Computed values

At the r²SCAN+D3(BJ)-ATM level, Sr2In3GaO8 (R-3m) shows a Γ-point frequency of the computational cell's topmost phonon branch of 626.5 1/cm and a mixing energy relative to SrIn₂O₄ and SrGa₂O₄ in the Fd-3m structure of 6.740 meV/atom. At the MACE-MPA-0+D3(BJ) (machine-learned potential) level, ordered Sr₀.₂₅Ca₀.₇₅ZrO₃ (P-42m) shows a Γ-point frequency of the computational cell's topmost phonon branch of 817.6 1/cm. At the PET-MAD-S 1.6 (machine-learned potential) level, BiSb₂Au₃F₁₈ (Immm) shows a Γ-point frequency of the computational cell's topmost phonon branch of 658.0 1/cm. At the LDA level, K2O6IBr (R3m) shows a Γ-point frequency of the computational cell's topmost phonon branch of 732.5 1/cm. According to SevenNet-0 (machine-learned potential), CsK₂Li₃Se₃O₁₂ (Imm2) has a Γ-point frequency of the computational cell's topmost phonon branch of 912.6 1/cm. At the SevenNet-0 (machine-learned potential) level, La₄Au₆CuAgAl₈ (I-42m) shows a Γ-point frequency of the computational cell's topmost phonon branch of 279.0 1/cm and a mixing energy relative to La₂Au₃AgAl₄ and La₂Au₃CuAl₄ in the P-4m2 structure of -3.227 meV/atom. At the SevenNet-l3i5+D3(BJ) (machine-learned potential) level, KNa3Nb4O12 (Im-3m) shows a Γ-point frequency of the computational cell's topmost phonon branch of 866.5 1/cm. At the MACE-MPA-0+D3(BJ) (machine-learned potential) level, BaSrLaTaO₆ (Cm) shows a Γ-point frequency of the computational cell's topmost phonon branch of 746.7 1/cm. At the SevenNet-0 (machine-learned potential) level, ordered K₀.₅Na₂.₅P (P-6m2) shows a Γ-point frequency of the computational cell's topmost phonon branch of 243.8 1/cm. At the PBEsol level, ordered KI₁.₅Br₀.₅ (C2/m) shows a Γ-point frequency of the computational cell's topmost phonon branch of 175.2 1/cm and a mixing energy relative to KBr₂ and KI₂ in the C2/m structure of 49.13 meV/atom. According to WC, ordered CuI₀.₅Cl₀.₅ (P-4m2) has a Γ-point frequency of the computational cell's topmost phonon branch of 216.3 1/cm. At the SevenNet-l3i5+D3(BJ) (machine-learned potential) level, Sb₂Te₃Se₂ (Cm) (remark: doubtful: it relaxed to a cell whose proportions differ from the given one's by over 8%) shows a Γ-point frequency of the computational cell's topmost phonon branch of 199.5 1/cm and a mixing energy relative to Sb₂Te₅ and Sb₂Se₅ in the C2/m structure of 6.890 meV/atom. According to PBEsol, BeHg3S4 (Amm2) has a Γ-point frequency of the computational cell's topmost phonon branch of 486.7 1/cm. According to MACE-MPA-0 (machine-learned potential), Sr3RuSb2O6 (P-3m1) has a Γ-point frequency of the computational cell's topmost phonon branch of 472.0 1/cm. According to SevenNet-0 (machine-learned potential), Os₇Ru₂As₆ (R3) has a Γ-point frequency of the computational cell's topmost phonon branch of 244.7 1/cm and a mixing energy relative to Ru₃As₂ and Os₃As₂ in the P-3m1 structure of -8.541 meV/atom. At the SevenNet-l3i5 (machine-learned potential) level, Pd8CuAuIn6 (I4/mmm) shows a Γ-point frequency of the computational cell's topmost phonon branch of 167.8 1/cm and a mixing energy relative to Pd₄CuIn₃ and Pd₄AuIn₃ in the P4/mmm structure of 3.878 meV/atom. At the r2SCAN level, LiTaNb₂O₈ (P-1) shows a Γ-point frequency of the computational cell's topmost phonon branch of 910.5 1/cm and a mixing energy relative to LiNb₃O₈ and LiTa₃O₈ in the P21/c structure of -0.134 meV/atom. At the PET-MAD-S 1.6 (machine-learned potential) level, Zr₇TaC₄ (P3m1) shows a Γ-point frequency of the computational cell's topmost phonon branch of 607.9 1/cm and a mixing energy relative to Zr₂C and Ta₂C in the P-3m1 structure of 20.41 meV/atom. According to MACE-MPA-0 (machine-learned potential), ordered Sr₀.₅Ca₀.₅Mg₂AsP (Cmmm) has a Γ-point frequency of the computational cell's topmost phonon branch of 329.8 1/cm. At the PET-OMAD-S (machine-learned potential) level, Sr₅Nb₃VO₁₅ (P3m1) shows a Γ-point frequency of the computational cell's topmost phonon branch of 860.8 1/cm. According to PBEsol, Cs4Bi2O5 (Cm) has a Γ-point frequency of the computational cell's topmost phonon branch of 617.0 1/cm. According to PET-OMAD-S+D3(BJ) (machine-learned potential), Ga₂Te₂S₃ (C2/m) has a Γ-point frequency of the computational cell's topmost phonon branch of 334.6 1/cm. At the HISS level, Ru₆GaGe (P-6m2) shows a Γ-point frequency of the computational cell's topmost phonon branch of 277.5 1/cm. According to PBEsol, ordered InTe₀.₇₅S₀.₂₅ (Fmm2) has a Γ-point frequency of the computational cell's topmost phonon branch of 284.9 1/cm. According to SevenNet-l3i5 (machine-learned potential), Cs2Mg2Zn6AsP5 (Fmm2) has a Γ-point frequency of the computational cell's topmost phonon branch of 316.5 1/cm and a mixing energy relative to CsMgZn₃As₃ and CsMgZn₃P₃ in the Pmm2 structure of -1.331 meV/atom. At the EAM (force field) level, Ti₃Cu₂AgAl₉ (R3) shows a Γ-point frequency of the computational cell's topmost phonon branch of 292.5 1/cm and a mixing energy relative to TiCuAl₃ and TiAgAl₃ in the P3m1 structure of 6.769 meV/atom. According to PET-OMat-S (machine-learned potential), BaSrSi₃ (Amm2) has a Γ-point frequency of the computational cell's topmost phonon branch of 425.4 1/cm. At the PET-OMat-S (machine-learned potential) level, In₆Al₂N₄As₃P (Cm) shows a Γ-point frequency of the computational cell's topmost phonon branch of 572.7 1/cm and a mixing energy relative to In₃AlN₂As₂ and In₃AlN₂P₂ in the Pm structure of 1.073 meV/atom. According to PBEsol+U, CmCdO₂ (P4/mmm) has a Γ-point frequency of the computational cell's topmost phonon branch of 271.9 1/cm and a maximum atom-resolved spin moment of 6.507 μB. At the SevenNet-l3i5 (machine-learned potential) level, Sr2RuCuO6 (R3) (remark: doubtful) shows a Γ-point frequency of the computational cell's topmost phonon branch of 581.3 1/cm. At the MACE-MPA-0 (machine-learned potential) level, Sn3SiSe6O2 (C222) shows a Γ-point frequency of the computational cell's topmost phonon branch of 622.3 1/cm. At the SevenNet-0 (machine-learned potential) level, ordered Ba₀.₅Sr₀.₅CaZnN₂ (Amm2) shows a Γ-point frequency of the computational cell's topmost phonon branch of 637.1 1/cm and a mixing energy relative to SrCaZnN₂ and BaCaZnN₂ in the I4mm structure of 11.09 meV/atom.